Simulation summary

DFT (PBEsol) run on Fe-Pd-Cu compound FePd2Cu in No. 69 finished: volume = 13 Å³/atom